* ThAl [Cmcm, orthorhombic]: r²SCAN d_max from Th to its first coordination shell 3.326 Å